Simulation summary

| compound | space group | system | theory | result | experiment |
|---|---|---|---|---|---|
| ⅔ H + ⅓ Br on diamond (111) at −2% strain | - | - | PBEsol | grafting energy 0.264 eV per site | - |
| GaIn3As4 structure under an imposed strain of +2% | - | - | golden rule on k·p from HSE with spin-orbit coupling, exact exchange interpolated by composition | radiative coefficient B 0.601 10⁻¹⁰ cm³/s | - |
| half-Heusler TiIrAs | F-43m | - | HSE06 | calculated least direct gap 1.62 eV | - |
| boron fluoride oxide | Pca2_1 | - | r2SCAN | formation energy -2.76 eV per atom | B3O3F3 (phase not stated): formation enthalpy -2454 kJ/mol (298.15 K, solution calorimetry) |
| Sc2Ag | Pnma | (100) surface plane | r2SCAN | surface energy 1.42 J/m² | - |
| ⅔ I + ⅓ OH on Si(111) at +1% strain | - | - | HSE06 | ionisation potential 5.43 eV | - |
| NbFeP | Pnma | - | r2SCAN | density 7.91 g/cm³; energy above competing phases -49 meV/atom; cohesive energy 5.61 eV/atom; states at Fermi level 0.26 per eV per atom | - |
| AlZrTe | I4/mmm | (001) surface | r2SCAN+rVV10 | work function 5.08 eV | - |
| LaGeTe | I4/mmm | (110) surface plane | r2SCAN+rVV10 | work function 3.73 eV | - |
| GaAs:Be ([Be] = 10^18.4 cm⁻³, growth temperature 1000 °C, anion share 0.7) | - | - | VASP (PBEsol with hybrid band edges) | log10 of the holes per cm³ 18.39; log10 of the compensating charge per cm³ 16.58; log10 of the solubility per cm³ 20.65; supersaturation -1.08 eV | - |
| Sc–VO–Al complex (threefold O site) in 4-nm-thick HfO2 on 3.35-nm-thick SiO2 | - | - | VASP (PBEsol, Makov-Payne) | binding energy 1.93 eV; memory window 3.04 V; log10 of the retention time in s 4.08; log10 of the erase time in s -4.72 | - |
| GaSb: GaSb with 2 Si added, and 1 Ga and 2 Sb removed, in charge state −2, structure d56650 | - | - | r2SCAN | energy from the start -1.08 eV | - |
| RbPaO3 | R-3m | - | HSE06 | calculated least direct gap 4.72 eV | - |
| KYCu2P2 | P-3m1 | - | r2SCAN | density 4.37 g/cm³; energy above competing phases -25 meV/atom; cohesive energy 4.12 eV/atom; states at Fermi level 0.17 per eV per atom | - |
| TlHf2ZrS6 | P-62m | - | r2SCAN | formation energy -1.62 eV per atom | - |
| ScSbO4 | P2/c | - | r2SCAN | formation energy -2.56 eV per atom | - |
| monoclinic NiCo2Se4 | - | - | r2SCAN | magnetic moment 0.00 μB per atom | - |
| ThGa | I4_1/amd | (001) surface plane | PBE | work function 2.71 eV | - |
| h⁺ in In2O3 (corundum) at −0.5% and −1% strain | - | - | VASP (tuned hybrid, single points) | self-trapping energy 0.394 eV; hopping barrier 0.229 eV; optical depth 1.64 eV | - |
| Si in Ge(001) at −1.5% strain under Bi at Δμ = −0.03 eV | - | - | VASP (PBE) | surface energy 0.320 J/m²; clearing potential -0.537 eV; mean surface stress -0.367 N/m; distance to a phase boundary 0.51 eV; segregation energy 0.0938 eV | - |
| trizinc tellurate | R-3 | - | r2SCAN | density 6.22 g/cm³; energy above competing phases 30 meV/atom; cohesive energy 3.82 eV/atom | - |
| Si: the Si(001) surface with 1 C, 2 Ge and 1 H added, structure 34aa2a | - | - | r2SCAN | energy from the start -0.74 eV | - |
| tetragonal calcium wolframate | - | ion: Ca, by: vacancy, directions: 1 | r2SCAN (on a learned potential's structures, which DFT didn't relax again where its forces were small, with any size correction from that potential's own relaxations) | migration barrier for Ca by vacancies 1.94 eV | - |
| LiBiO3 | C2/m | (001) surface | band alignment in G0W0 (on r2SCAN's bands) | ionisation energy by G0W0 at the most stable face 8.09 eV; electron affinity by G0W0 5.27 eV | - |